Computed values

r2SCAN meta-GGA gives a neutral platinum-on-aluminum antisite defect in MgPt$_6$Al (P4/mmm) (cell size N$_{atoms}$ = 32) a mean outward shift of the defect site's first shell of neighbours of 0.024 Å and a largest shift of a host atom of 0.026 Å.
r2SCAN meta-GGA predicts that a neutral antimony monovacancy in ScSbO$_4$ (C2/c) (cell size N$_{atoms}$ = 24) has a mean outward shift of the defect site's first shell of neighbours of 0.268 Å and a largest shift of a host atom of 0.479 Å.
r2SCAN meta-GGA gives Ca$_2$YLu$_3$O$_8$ (Cm) a hole mass (harmonic mean over directions) of 1.426 m_e and an energy of mixing from CaLu2O4 and CaY2O4 in the Cmcm structure of 0.993 meV/atom.
DFT (PBEsol) gives the (100) surface of Ca2AgCu2 (C2/c) (14.2 Å film) a density of states within about 0.2 eV of the Fermi level of 0.481 states/eV per atom.
N12-SX predicts that a NiTaO$_4$(1 1 0) slab (I4$_1$md) (film thickness 9.3 Å) has a largest spin moment on one atom of 0.929 μB.
r2SCAN meta-GGA predicts that the (10-11) surface of W3Te4 (R-3) (14.1 Å film) has a surface energy of 0.3 J/m².
DFT-LDA gives Sb substituting for Se (site 3 of 5) in Hf4Se5Te3 (P3m1) (1 in 15) (remark: doubtful: the average over energy may be far from the value at the Fermi level itself, and can even change the other way) a density of states within about 0.4 eV of the Fermi level of 0.248 states/eV per atom.
r2SCAN meta-GGA gives a TiV$_2$Si$_6$(0 0 1) slab (C222) (film thickness 12.8 Å) a mean distance to the nearest neighbour of 2.483 Å, a distance between the film's outermost nuclei of 10.81 Å and a shortest distance between two atoms of 2.427 Å.